First-principles data

Compound & System & Method & Remark & Result \\
\hline
CoCp2 adsorbed on Si(100)-(2×1), with one F on each dimer atom & undissociated, 0.85 molecules/nm² & r²SCAN+rVV10 & the gap nearly closes, so it's sensitive to the cell and method & surface preparation energy (distortion to the adsorption geometry) 0.07 eV; adsorbate preparation energy 0.10 eV; interaction energy of the deformed adsorbate and surface -1.28 eV; nonlocal correlation contribution to the adsorption energy (dispersion) -0.41 eV \\
ClF$_3$ + bare wurtzite ZnO(10$\bar{1}$0) system & undissociated, 0.75 molecules/nm² & r²SCAN+rVV10 & at best metastable, as a reacted form is lower in r2SCAN+rVV10 & surface preparation energy (distortion to the adsorption geometry) 0.62 eV; adsorbate preparation energy 0.79 eV; interaction energy of the deformed adsorbate and surface -3.56 eV; nonlocal correlation contribution to the adsorption energy (dispersion) -0.23 eV; change in zero-point energy upon adsorption 0.01 eV; highest harmonic vibrational frequency of the adsorbate 595 cm-1 \\
C2H4 adsorbed on GaN(0001), with NH2 on three in four of the top Ga atoms and NH3 on the rest & coverage 0.95 per nm², intact & r²SCAN+rVV10 & the slab has an unscreened polarization field & surface preparation energy (distortion to the adsorption geometry) 0.00 eV; adsorbate preparation energy 0.00 eV; interaction energy of the deformed adsorbate and surface -0.24 eV; nonlocal correlation contribution to the adsorption energy (dispersion) -0.13 eV; change in zero-point energy upon adsorption 0.02 eV; highest harmonic vibrational frequency of the adsorbate 3218 cm-1 \\
Zr(NEtMe)4 adsorbed on bare Si0.5Ge0.5(100), with buckled dimers (p(2×2)) & undissociated, 0.41 molecules/nm² & r²SCAN+rVV10 & partly dissociated, with a bond stretched by over 18%; one random arrangement of the alloy & surface preparation energy (distortion to the adsorption geometry) 0.87 eV; adsorbate preparation energy 3.09 eV; interaction energy of the deformed adsorbate and surface -7.87 eV; nonlocal correlation contribution to the adsorption energy (dispersion) -1.01 eV \\
aniline adsorbed on bare amorphous HfO2 & undissociated, 0.84 molecules/nm² & r²SCAN+rVV10 & one small patch, and a learned potential made the glass & surface preparation energy (distortion to the adsorption geometry) 0.30 eV; adsorbate preparation energy 0.07 eV; interaction energy of the deformed adsorbate and surface -2.50 eV; nonlocal correlation contribution to the adsorption energy (dispersion) -0.55 eV \\
HBr on the hydroxylated MgO(111) surface (bridging OH, 13.1 per nm²) & undissociated, 1.09 molecules/nm² & r²SCAN+rVV10 & at best metastable, as a reacted form is lower in r2SCAN+rVV10 & surface preparation energy (distortion to the adsorption geometry) 0.02 eV; adsorbate preparation energy 0.00 eV; interaction energy of the deformed adsorbate and surface -0.22 eV; nonlocal correlation contribution to the adsorption energy (dispersion) -0.11 eV; change in zero-point energy upon adsorption 0.03 eV; highest harmonic vibrational frequency of the adsorbate 2596 cm-1 \\
Sn(NMe2)4 adsorbed on bare Cu(100) & coverage 0.99 per nm², intact & r²SCAN+rVV10 & partly dissociated, with a bond stretched by over 18%; at best metastable, as a reacted form is lower in r2SCAN+rVV10 & surface preparation energy (distortion to the adsorption geometry) 0.17 eV; adsorbate preparation energy 2.77 eV; interaction energy of the deformed adsorbate and surface -5.74 eV; nonlocal correlation contribution to the adsorption energy (dispersion) -1.17 eV \\
WF$_6$ on hydroxylated SrO-terminated tetragonal SrTiO$_3$(001) with 3.3 μ2-OH (Sr–OH–Sr) and 3.3 lattice OH per nm² & undissociated, 0.83 molecules/nm² & r²SCAN+rVV10 & the real surface's reconstruction is left out; the surface is metastable, as it has a lower form; a bond of the surface opens & surface preparation energy (distortion to the adsorption geometry) 2.46 eV; adsorbate preparation energy 3.72 eV; interaction energy of the deformed adsorbate and surface -9.73 eV; nonlocal correlation contribution to the adsorption energy (dispersion) -0.49 eV \\
HNEt2 adsorbed on Ir(111), with a quarter layer of O in fcc hollows (2×2) & coverage 0.98 per nm², intact & r²SCAN+rVV10 & - & surface preparation energy (distortion to the adsorption geometry) 0.22 eV; adsorbate preparation energy 0.20 eV; interaction energy of the deformed adsorbate and surface -2.23 eV; nonlocal correlation contribution to the adsorption energy (dispersion) -0.59 eV \\
SiH2(NHtBu)2 adsorbed on fluorinated bixbyite In2O3(111), with 3.4 bridging F per nm² & undissociated, 0.56 molecules/nm² & r²SCAN+rVV10 & at best metastable, as a reacted form is lower in r2SCAN+rVV10 & surface preparation energy (distortion to the adsorption geometry) 0.68 eV; adsorbate preparation energy 1.89 eV; interaction energy of the deformed adsorbate and surface -4.70 eV; nonlocal correlation contribution to the adsorption energy (dispersion) -0.83 eV \\
O$_2$ on C(111):H (diamond, one H per topmost C) & undissociated, 1.14 molecules/nm² & r²SCAN+rVV10 & the gap nearly closes, so it's sensitive to the cell and method & surface preparation energy (distortion to the adsorption geometry) 0.00 eV; adsorbate preparation energy 0.00 eV; interaction energy of the deformed adsorbate and surface -0.10 eV; nonlocal correlation contribution to the adsorption energy (dispersion) -0.08 eV; change in zero-point energy upon adsorption 0.00 eV; highest harmonic vibrational frequency of the adsorbate 1500 cm-1 \\
Ru(10$\bar{1}$0) with adsorbed NH$_2$ and no other surface species or termination layer & undissociated, 1.09 molecules/nm² & r²SCAN+rVV10 & - & surface preparation energy (distortion to the adsorption geometry) 0.11 eV; adsorbate preparation energy 0.04 eV; interaction energy of the deformed adsorbate and surface -3.78 eV; nonlocal correlation contribution to the adsorption energy (dispersion) -0.17 eV; change in zero-point energy upon adsorption 0.20 eV; highest harmonic vibrational frequency of the adsorbate 3561 cm-1 \\
dicobalt hexacarbonyl tert-butylacetylene adsorbed on bare Cu2O(111) & undissociated, 0.81 molecules/nm² & r²SCAN+rVV10 & partly dissociated, with a bond stretched by over 18%; the surface is metastable, as it has a lower form; a bond of the surface opens & surface preparation energy (distortion to the adsorption geometry) 3.25 eV; adsorbate preparation energy 3.98 eV; interaction energy of the deformed adsorbate and surface -9.08 eV; nonlocal correlation contribution to the adsorption energy (dispersion) -1.03 eV \\
WF$_6$ on clean InAs(110) & undissociated, 0.64 molecules/nm² & r²SCAN+rVV10 & - & surface preparation energy (distortion to the adsorption geometry) 0.29 eV; adsorbate preparation energy 1.44 eV; interaction energy of the deformed adsorbate and surface -2.39 eV; nonlocal correlation contribution to the adsorption energy (dispersion) -0.35 eV \\
OH/F-covered AlN(0001), 3 F per 4 top Al & undissociated, 1.00 molecules/nm² & r²SCAN+rVV10 & the slab has an unscreened polarization field; a bond of the surface opens & surface preparation energy (distortion to the adsorption geometry) 4.19 eV; adsorbate preparation energy 0.00 eV; interaction energy of the deformed adsorbate and surface -6.74 eV; nonlocal correlation contribution to the adsorption energy (dispersion) -0.11 eV; change in zero-point energy upon adsorption 0.18 eV; highest harmonic vibrational frequency of the adsorbate 3715 cm-1 \\
Zr[N(CH3)2]4 adsorbed on the clean (111) surface of Pt & undissociated, 0.94 molecules/nm² & r²SCAN+rVV10 & - & surface preparation energy (distortion to the adsorption geometry) 0.27 eV; adsorbate preparation energy 2.83 eV; interaction energy of the deformed adsorbate and surface -7.40 eV; nonlocal correlation contribution to the adsorption energy (dispersion) -1.45 eV \\